{"formula": "clean (111) facet of Cu", "case": "(1-ethyl-1,4-cyclohexadiene)(ethylbenzene)ruthenium adsorbed, 1.48 nm² cell", "xc": "RPBE//r²SCAN+rVV10", "remark": "not checked against measurements", "molecular adsorption energy (negative if bound) [eV]": 0.67}
{"formula": "amorphous SiO₂ with 4.1 OH/nm²", "case": "tris(methylcyclopentadienyl)yttrium adsorbed on a full inhibitor layer of (dimethylamino)trimethylsilane (bound by SiMe3(NMe2) + H* → SiC3H9* + C2H7N; 2.8 per nm²), 1.45 nm² cell", "xc": "transition-state theory on rev-vdW-DF2//r²SCAN+rVV10", "remark": "not checked against measurements; one patch of a glass that a learned potential made; the slab has a lower form; with estimated vibrations", "Ea(molecular desorption, 250 °C) in the Arrhenius rate law [eV]": 0.57, "decadic logarithm of the molecular desorption rate constant in s⁻¹ at 150 °C": 11.4, "decadic logarithm of the molecular desorption rate constant in s⁻¹ at 250 °C": 12.7}
{"formula": "bare TiN(100)", "case": "reaction [C8H17O3P]H* + MoO2Cl2 → [C8H17O3P]MoOCl2(OH)* at a full inhibitor layer of octylphosphonic acid (bound by OctPO3H2 → PC8H18O3* + ½ H2; 5.0 per nm²), 1.78 nm² cell", "xc": "rev-vdW-DF2//r²SCAN+rVV10", "remark": "not checked against measurements", "E(adsorbed products) − E(separated reactants) [eV]": -1.09}
{"formula": "clean (110) facet of Mo", "case": "reaction [C6H13S]* + MoCl5 → Cl* + [C6H13S]MoCl4* at a full inhibitor layer of hexanethiol (bound by HexSH → C6H13S* + ½ H2; 5.9 per nm²), 1.54 nm² cell", "xc": "r²SCAN+rVV10", "remark": "not checked against measurements", "E(adsorbed products) − E(separated reactants) [eV]": -1.25, "reaction energy to the fully separated products, referenced to the separated reactants [eV]": 0.89}
{"formula": "Si0.5Ge0.5(100), with OH on each dimer's Si and H on its Ge, on alternate sides of the row versus methylated amorphous SiO2 (a model of SiOCH), with 2.8 Si-CH3 and 1.4 OH per nm²", "case": "initial uptake of bis(ethylcyclopentadienyl)ruthenium with no inhibitor, precursor at 10 Pa", "xc": "transition-state theory on optB88-vdW//r²SCAN+rVV10 (no better than guessing on published processes)", "remark": "r2SCAN+rVV10 missed its lab check on sticking probabilities; first steps on ideal surfaces, not a film's selectivity; one patch of a glass that a learned potential made; the limits are for a further step that takes 1 s or no time; the slab may have a lower form; this approach missed its lab check on selectivity; uptake on SiOCH may be too high; uptake on hydroxylated SiGe may be too high", "lower limit of log10 of the uptake rate on hydroxylated SiGe over that on SiOCH (150 °C)": -0.8, "upper limit of log10 of the uptake rate on hydroxylated SiGe over that on SiOCH (150 °C)": 2.9}
{"formula": "(3 OH + 1 H₂O) per 4 top Ga atoms on GaN(0001)", "case": "reaction O-H* + HfCl4 → O-HfCl3* + HCl, 1.05 nm² cell", "xc": "ωB97M-V//r²SCAN+rVV10", "remark": "not checked against measurements; other bonds change too; the polar slab has an unscreened field; the slab has a lower form", "E(adsorbed products) − E(separated reactants) [eV]": -2.13, "reaction energy to the fully separated products, referenced to the separated reactants [eV]": -1.86, "product desorption energy [eV]": 0.26}
{"formula": "(2×1) oxygen-covered W(110) surface (½ ML in threefold sites)", "case": "bis(cyclopentadienyl)ruthenium adsorbed, 1.13 nm² cell", "xc": "RPBE//r²SCAN+rVV10", "remark": "not checked against measurements", "molecular adsorption energy (negative if bound) [eV]": 0.35}
{"formula": "amorphous TiO₂ surface with 4.1 OH per nm², after ligand-exchange chemisorption O-H* + Ru(dmpd)2 → O-Ru(dmpd)* + Hdmpd", "case": "H2 adsorbed, 1.46 nm² cell, gas at 10 Pa", "xc": "transition-state theory on HSE06-D3(BJ)//r²SCAN+rVV10", "remark": "not checked against measurements; one patch of a glass that a learned potential made; the precursor's own reaction is doubtful", "log10 θeq of the intact molecule at 250 °C, neglecting reactions": -5.9}
{"formula": "Si(100)-(2×1), with one H on each dimer atom, carrying the product of Si-H* + Ru(dmpd)2 → Si-Ru(dmpd)* + Hdmpd (with further changes of bonds)", "case": "reaction RuH(dmpd)* + H2 → RuH2* + Hdmpd, 1.18 nm² cell", "xc": "r²SCAN+rVV10", "remark": "not checked against measurements; other bonds change too; the precursor's own reaction is doubtful", "E(adsorbed products) − E(separated reactants) [eV]": -0.03, "reaction energy to the fully separated products, referenced to the separated reactants [eV]": 1.72, "product desorption energy [eV]": 1.75}
{"formula": "(0001)-oriented β-Si₃N₄ surface exposing 6.0 Si-H sites/nm² and 6.0 NH sites/nm²", "case": "reaction Ru(tmm)(CO)3 → Ru(tmm)(CO)2* + CO (Ru(tmm)(CO)3 = tricarbonyl(trimethylenemethane)ruthenium), 1.50 nm² cell, gas at 10 Pa", "xc": "transition-state theory on optB88-vdW//r²SCAN+rVV10", "remark": "r2SCAN+rVV10 missed its lab check on sticking probabilities; from a constrained structure, not a true saddle; with estimated vibrations", "common logarithm of the net per-site reaction rate in s⁻¹ at 150 °C, competition from other reactions ignored": -14.0, "common logarithm of the net per-site reaction rate in s⁻¹ at 250 °C, competition from other reactions ignored": -11.6, "common logarithm of the net per-site reaction rate in s⁻¹ at 350 °C, competition from other reactions ignored": -10.0, "common logarithm of the net per-site reaction rate in s⁻¹ at 450 °C, competition from other reactions ignored": -8.8}
{"formula": "amorphous Al₂O₃ with 7.2 OH/nm²", "case": "reaction O-[C3H9Si]* + ZnEt2 → O-ZnEt* + [C3H9Si]Et (ZnEt2 = diethylzinc) at a full inhibitor layer of (dimethylamino)trimethylsilane (bound by SiMe3(NMe2) + H* → SiC3H9* + C2H7N; 2.7 per nm²), less one molecule per cell,, 1.11 nm² cell, gas at 10 Pa", "xc": "transition-state theory on rev-vdW-DF2//r²SCAN+rVV10", "remark": "not checked against measurements; one patch of a glass that a learned potential made; the slab has a lower form; with estimated vibrations", "common logarithm of the net per-site reaction rate in s⁻¹ at 150 °C, competition from other reactions ignored": -18.2, "common logarithm of the net per-site reaction rate in s⁻¹ at 250 °C, competition from other reactions ignored": -15.0, "common logarithm of the net per-site reaction rate in s⁻¹ at 350 °C, competition from other reactions ignored": -12.8}
{"formula": "product state of O-H* + RuCp2 → O-Ru(C₅H₅)* + CpH on amorphous Ta₂O₅ with 4.7 OH per nm²", "case": "reaction Ru(C5H5)* + H2 → RuH(C5H5)* + H* (with that H on an atom that held the fragment), 1.27 nm² cell, gas at 10 Pa", "xc": "transition-state theory on ωB97M-V//r²SCAN+rVV10", "remark": "not checked against measurements; a bond of the adsorbed molecule is much longer than in the gas; one patch of a glass that a learned potential made; the adsorbed and transition states count from slightly different forms of the surface; the slab has a lower form", "Arrhenius activation energy of the surface reaction starting from the adsorbed state at 250 °C [eV]": 1.30, "log10 of the forward rate constant from the adsorbed state (s⁻¹) at 250 °C": 0.5, "log10 of the site-normalised forward rate (s⁻¹) at 250 °C, reverse step neglected": -5.3}